CaNi4B (P6/mmm) by DFT-r2SCAN => G 66 GPa, Young's modulus of elasticity 173 GPa
dolomite-type B₂MnO₆Sn by DFT-r2SCAN => G 72 GPa, Young's modulus of elasticity 188 GPa
NiAs-type TiAs (P63/mmc) by DFT-r2SCAN => G 73 GPa, Young's modulus of elasticity 183 GPa
trigonal InTe₄TlZr₂ (P3̄m1) by DFT-r2SCAN => G 20 GPa, Young's modulus of elasticity 51 GPa
tetragonal MnNi₂Ta₆ (I4/mcm), spin-restricted by DFT-r2SCAN => G 68 GPa, Young's modulus of elasticity 185 GPa
orthorhombic Ga₃Pd₅ (Pbam) by DFT-PBE => G 37 GPa, Young's modulus of elasticity 101 GPa
trigonal Cu₂P₄Ti₃ (P3̄m1) by DFT-r2SCAN => G 79 GPa, Young's modulus of elasticity 200 GPa
tetragonal Hf₃Si₂ (P4/mbm) by DFT-PBE => G 95.3 GPa, Young's modulus of elasticity 234 GPa
HfMoSn4 (P4/nbm) by DFT-r2SCAN => G 55 GPa, Young's modulus of elasticity 141 GPa
cubic LuOs₂Sc (Fm3̄m) by DFT-r2SCAN => G 62 GPa, Young's modulus of elasticity 166 GPa
LuCdAl (P-6m2) by DFT-r2SCAN => G 51 GPa, Young's modulus of elasticity 125 GPa
BaAlBO4 (P63) by DFT-r2SCAN => G 64.6 GPa, Young's modulus of elasticity 164 GPa
monoclinic Lu₂O₅W (C2/m) by DFT-r2SCAN => G 78 GPa, Young's modulus of elasticity 206 GPa
Heusler AlNbNi₂ by DFT-PBE => G 53 GPa, Young's modulus of elasticity 145 GPa
cubic EuPb₃ (Pm3̄m) by r2SCAN+rVV10 => G 25.6 GPa, Young's modulus of elasticity 65 GPa
orthorhombic B₃FeMo (Cmcm) by DFT-r2SCAN => G 188 GPa, Young's modulus of elasticity 463 GPa
orthorhombic Be₂NaO₃Rb (Pna2₁) by r2SCAN+rVV10 => G 26 GPa, Young's modulus of elasticity 67 GPa
Heusler AlMnPd₂ (Fm3̄m) by DFT-r2SCAN => G 40 GPa, Young's modulus of elasticity 111 GPa
Mn2As2O7 (C2/m) by r2SCAN+U => G 43 GPa, Young's modulus of elasticity 114 GPa
Ni2NbIn (Fm-3m) by DFT-r2SCAN => G 57.3 GPa, Young's modulus of elasticity 156 GPa
orthorhombic molybdenum nickel boride by DFT-r2SCAN => G 195.4 GPa, Young's modulus of elasticity 486 GPa
Tl4(SeO3)(SeO4) (Cm) by r2SCAN+rVV10 => G 9 GPa, Young's modulus of elasticity 25 GPa
tetragonal AlF₆LiMg (P4₂nm) by DFT-r2SCAN => G 53.4 GPa, Young's modulus of elasticity 134 GPa
rhombohedral CdF₃Na (R3c) by DFT-r2SCAN => G 21.4 GPa, Young's modulus of elasticity 57 GPa